Simulation summary

r²SCAN with spin–orbit coupling predicts that BaO8PdS2 (C2/m) has a valence-band spin splitting Δv of 0.00 meV, a valence-band spin-splitting coefficient α of 0.00 eV Å, a spin splitting ΔCB of 0.00 meV and a conduction band spin splitting parameter αc of 0.00 eV Å. r²SCAN with spin–orbit coupling predicts that Ag3CsP2Rb2 (R-3m) has a valence-band spin splitting Δv of 0.00 meV, a valence-band spin-splitting coefficient α of 0.00 eV Å, a spin splitting ΔCB of 0.00 meV and a conduction band spin splitting parameter αc of 0.00 eV Å. r²SCAN with spin–orbit coupling gives CuKMgS2 (P2/c) a valence-band spin splitting Δv of 0.00 meV, a valence-band spin-splitting coefficient α of 0.00 eV Å, a spin splitting ΔCB of 0.00 meV and a conduction band spin splitting parameter αc of 0.00 eV Å. r²SCAN with spin–orbit coupling gives Al2C3N6 (R-3c) a valence-band spin splitting Δv of 0.00 meV, a valence-band spin-splitting coefficient α of 0.00 eV Å, a spin splitting ΔCB of 0.00 meV and a conduction band spin splitting parameter αc of 0.00 eV Å. r²SCAN with spin–orbit coupling predicts that Bi2O4Pd (P4/ncc) has a valence-band spin splitting Δv of 0.00 meV, a valence-band spin-splitting coefficient α of 0.00 eV Å, a spin splitting ΔCB of 0.00 meV and a conduction band spin splitting parameter αc of 0.00 eV Å. r²SCAN with spin–orbit coupling predicts that AgIn3P2Se2 (P-4m2) has a valence-band spin splitting Δv of 0.00 meV, a spin splitting ΔCB of 0.00 meV and a conduction band spin splitting parameter αc of 0.08 eV Å. r²SCAN with spin–orbit coupling gives ScPO4·2H2O (P21/c) a valence-band spin splitting Δv of 0.00 meV, a valence-band spin-splitting coefficient α of 0.00 eV Å, a spin splitting ΔCB of 0.00 meV and a conduction band spin splitting parameter αc of 0.00 eV Å. r²SCAN with spin–orbit coupling gives S6TiZr2 (C2/m) a valence-band spin splitting Δv of 0.00 meV, a valence-band spin-splitting coefficient α of 0.00 eV Å, a spin splitting ΔCB of 0.00 meV and a conduction band spin splitting parameter αc of 0.00 eV Å. r²SCAN with spin–orbit coupling gives Au2BaO4 (I4_1/a) a valence-band spin splitting Δv of 0.00 meV, a valence-band spin-splitting coefficient α of 0.00 eV Å, a spin splitting ΔCB of 0.00 meV and a conduction band spin splitting parameter αc of 0.00 eV Å. r²SCAN with spin–orbit coupling predicts that I4LiO12Sc (P-1) has a valence-band spin splitting Δv of 0.00 meV, a valence-band spin-splitting coefficient α of 0.00 eV Å, a spin splitting ΔCB of 0.00 meV and a conduction band spin splitting parameter αc of 0.00 eV Å. r²SCAN with spin–orbit coupling predicts that Ca2LaNbO6 (Pc) has a valence-band spin splitting Δv of 0.00 meV and a spin splitting ΔCB of 0.00 meV. r²SCAN with spin–orbit coupling predicts that Hf2TiO6 (P42/mnm) has a valence-band spin splitting Δv of 0.00 meV, a valence-band spin-splitting coefficient α of 0.00 eV Å, a spin splitting ΔCB of 0.00 meV and a conduction band spin splitting parameter αc of 0.00 eV Å. r²SCAN with spin–orbit coupling predicts that BrCl2Li3 (Fdd2) has a valence-band spin splitting Δv of 0.00 meV and a spin splitting ΔCB of 0.00 meV. r²SCAN with spin–orbit coupling predicts that BiLaO2Se (P2_1/m) has a valence-band spin splitting Δv of 0.00 meV, a valence-band spin-splitting coefficient α of 0.00 eV Å, a spin splitting ΔCB of 0.00 meV and a conduction band spin splitting parameter αc of 0.00 eV Å. r²SCAN with spin–orbit coupling predicts that F22O2SnZr6 (P6_3mc) has a valence-band spin splitting Δv of 0.00 meV and a spin splitting ΔCB of 0.00 meV. r²SCAN with spin–orbit coupling gives Ag2Cl4Hg (I-42m) a valence-band spin splitting Δv of 7 meV, a valence-band spin-splitting coefficient α of 0.14 eV Å and a spin splitting ΔCB of 0.00 meV.